DFT results

Compound	Symmetry	System	Theory	Result
tetragonal ordered Ga0.5Al0.5As	P-4m2, no. 115	constrained to the GaAlP2 lattice	DFT (LDA)	mean nearest-neighbour distance 2.347 Å; mean distance d_avg of the 4 nearest atoms from the As site 2.347 Å
β-CuCl	-	uniaxial ε_[1-100] = +2%, ε_⊥ = 0	DFT-PBE	mean nearest-neighbour distance 2.361 Å; shortest bond length from Cu to its first coordination sphere 2.361 Å; distance from Cu to its farthest first-shell neighbor 2.378 Å